compound & system & method & remark & binding energy to the surface (negative if bound) [eV] \\
\hline
BF3 adsorbed on dried amorphous SiO2, with strained, exposed Si and 1.4 free OH per nm² & coverage 0.69 per nm², intact & ωB97M-V//r²SCAN+rVV10 & the same calculation in r2SCAN+rVV10 missed its lab check; one small patch, and a learned potential made the glass; the surface is metastable, as it has a lower form; at best metastable, as a reacted form is lower in r2SCAN+rVV10 & -0.75 \\